- Ni$_4$GeSi$_3$ (P2$_1$/m), gallium dissolved at low concentration: DFT (r2SCAN) (remark: it replaces Ge; with a chemical potential of 0.0 eV for the replaced atom) solution energy referenced to the solute's elemental chemical potential -0.32 eV
- Ti$_2$ScN$_3$ (Immm), manganese dissolved at low concentration: DFT (r2SCAN) (remark: it replaces Sc; with a chemical potential of -3.35 eV for the replaced atom) solution energy referenced to the solute's elemental chemical potential 0.01 eV
- InSc$_3$ (Pm-3m), silicon dissolved at low concentration: DFT (r2SCAN) (remark: it replaces In; with a chemical potential of -1.46 eV for the replaced atom) solution energy referenced to the solute's elemental chemical potential -1.38 eV
- B2 RuAl (Pm-3m), dilute V solute: DFT (r2SCAN) (remark: it replaces Al; with a chemical potential of -1.42 eV for the replaced atom) solution energy referenced to the solute's elemental chemical potential -1.56 eV
- beta-Sn (I4$_1$/amd), lanthanum dissolved at low concentration: DFT (r2SCAN) (remark: it replaces Sn) solution energy referenced to the solute's elemental chemical potential -1.32 eV, solute misfit volume 15.6 Å³ per solute atom, vacancy–solute binding energy at the most strongly binding neighbor site 1.00 eV
- Cu (Fm-3m), tantalum dissolved at low concentration: DFT (r2SCAN) (remark: it replaces Cu) solution energy referenced to the solute's elemental chemical potential 1.45 eV, enthalpy of solution at saturation 1.45 eV, solute misfit volume 8.2 Å³ per solute atom, vacancy–solute binding energy at the most strongly binding neighbor site 0.10 eV
- TaTiN$_2$ (P4/mmm), tin dissolved at low concentration: DFT (r2SCAN) (remark: it replaces Ta; with a chemical potential of -1.56 eV for the replaced atom) solution energy referenced to the solute's elemental chemical potential 3.48 eV
- Ni$_{12}$YB$_6$ (R-3m), antimony dissolved at low concentration: DFT (r2SCAN) (remark: it replaces Y; with a chemical potential of -2.38 eV for the replaced atom) solution energy referenced to the solute's elemental chemical potential 1.86 eV